Calculated properties

Calculations on trigonal Cd<sub>2</sub>HgSSe<sub>2</sub> [No. 156] with hybrid DFT (HSE06) yield a formation energy of -0.59 eV/atom.
With DFT-PBEsol, we obtain for rhombohedral Sc<sub>2</sub>Ni<sub>3</sub>Pt [No. 166] a formation energy of -0.71 eV/atom.
With DFT (r2SCAN), we obtain for NaHSe [C2] a formation energy of -0.70 eV/atom. Experimentally, NaHSe (II, R-3m) has a formation enthalpy of -27.8 kcal/mol, or -0.402 eV/atom.
With N12, we obtain for tetragonal SrMg<sub>2</sub>H<sub>6</sub> [No. 123] a formation energy of -0.15 eV/atom.
Calculations on inverse perovskite La<sub>3</sub>InO with SevenNet-l3i5 (machine-learned potential) yield a formation energy of -1.46 eV/atom.
Calculations on orthorhombic In<sub>5</sub>AlSb<sub>6</sub> [No. 25] with BLYP (remark: doubtful: it includes the strain energy of another functional's geometry) yield a formation energy of -0.21 eV/atom.
With DFT (LDA), we obtain for orthorhombic Sc<sub>2</sub>HfSe<sub>4</sub> [No. 65] (remark: doubtful: it includes the strain energy of another functional's geometry) a formation energy of -1.64 eV/atom.
With DFT-PBEsol, we obtain for tetragonal Pd<sub>3</sub>PtGeSi<sub>3</sub> [No. 99] a formation energy of -0.35 eV/atom.
Calculations on tetragonal MgHfPt<sub>4</sub>Zn<sub>2</sub> [No. 123] with GAM yield a formation energy of -0.68 eV/atom.
Calculations on cubic HfPtSi [No. 216] with PET-OMAD-S (machine-learned potential) yield a formation energy of -1.05 eV/atom.
Calculations on monoclinic Sn<sub>4</sub>Si<sub>3</sub>Ge<sub>3</sub> [No. 8] with SevenNet-0 (machine-learned potential) yield a formation energy of 0.09 eV/atom.
Calculations on ZrReS2Te2 [P3m1] with rev-vdW-DF2 yield a formation energy of -0.61 eV/atom.